Si(110), with one H on each top Si atom, etch step (*Si)(*SiH)SiF2 + HF(g) + H2O(g) → (*SiH)SiF3 + *SiH + H2O(g) (HF breaking the Si-Si back bond, with H2O as the proton's relay; once the site has reacted with 1 HF), 1.25 nm² cell; transition-state theory on RPBE//r²SCAN+rVV10 (remark: r2SCAN+rVV10 missed its lab check on barriers); log10 of the rate constant in s⁻¹ for passage from the adsorbed state through the TS at 25 °C: -6.1; log10 of the rate constant in s⁻¹ for passage from the adsorbed state through the TS at 250 °C: 0.9; log10 of the rate constant in s⁻¹ for passage from the adsorbed state through the TS at 600 °C: 4.5
α-cristobalite SiO2(101) with 4.9 single silanols per nm², reaction O-H* + SiMe3Cl → O-SiMe3* + HCl (first ligand exchange), 1.63 nm² cell; transition-state theory on rev-vdW-DF2//r²SCAN+rVV10 (remark: r2SCAN+rVV10 missed its lab check on barriers); common logarithm of the rate constant in s⁻¹ for the adsorbed reactant to cross the barrier at 300 °C: 2.8; common logarithm of the rate constant in s⁻¹ for the adsorbed reactant to cross the barrier at 400 °C: 4.1